{"compound": "Lu2WO6", "space_group": "P42/mnm", "method": "GGA-PBE", "density ρ [g/cc]": 8.76, "decomposition energy (negative if stable) [meV/atom]": 50, "E_coh per atom [eV atom⁻¹]": 6.89}
{"compound": "SrFeGaO₄", "space_group": "P2/m", "method": "r2SCAN+U+rVV10", "density ρ [g/cc]": 5.14, "decomposition energy (negative if stable) [meV/atom]": 142}
{"compound": "Mn2Fe4BP2", "space_group": "Amm2", "method": "GGA-PBE", "density ρ [g/cc]": 6.99, "decomposition energy (negative if stable) [meV/atom]": 30, "E_coh per atom [eV atom⁻¹]": 4.96, "electronic DOS g(EF) [per eV per atom]": 0.45}
{"compound": "CoAsO₄", "space_group": "P3₁21", "method": "r2SCAN+U", "density ρ [g/cc]": 3.81, "decomposition energy (negative if stable) [meV/atom]": 102}
{"compound": "K₂AgAs", "space_group": "Cmcm", "method": "r²SCAN", "density ρ [g/cc]": 3.65, "decomposition energy (negative if stable) [meV/atom]": -38, "E_coh per atom [eV atom⁻¹]": 2.36}
{"compound": "Y2Co3Ni", "space_group": "C2/c", "method": "r²SCAN", "density ρ [g/cc]": 7.41, "decomposition energy (negative if stable) [meV/atom]": 62, "E_coh per atom [eV atom⁻¹]": 4.66, "electronic DOS g(EF) [per eV per atom]": 0.52}
{"compound": "NaSc₂O₂N", "space_group": "P3̄m1", "method": "r²SCAN", "density ρ [g/cc]": 3.80, "decomposition energy (negative if stable) [meV/atom]": 2, "E_coh per atom [eV atom⁻¹]": 6.07}
{"compound": "CePO₄", "space_group": "C2/m", "method": "r2SCAN+U", "density ρ [g/cc]": 4.89, "decomposition energy (negative if stable) [meV/atom]": 46, "experimental value": "CePO4 (P21/c): density = 5.22 g/cm³ (298 K)"}